formula  space group  case  theory  remark  quadrupole coupling eQVzz/h of ⁵⁹Co [MHz]
HfZrO4  Pc  Co on Hf's site, polar orthorhombic phase, Hf and Zr in alternate (001) planes, charge +1, spin 1, about C1 symmetry, nucleus: Co with 6 O at 1.85 to 1.95 Å, part of the defect and with the most spin  r2SCAN on HSE06 geometries  not checked against measurements; a lower, rearranged state exists; the ground state is unsure  -104
anatase TiO2  I4_1/amd  Co incorporated on the Ti sublattice (Co_Ti), charge -2, spin 3/2, about C2 symmetry, nucleus: Co with 6 O at 2.02 to 2.13 Å, part of the defect and with the most spin  DD-PBE0 on HSE06 geometries  not checked against measurements  103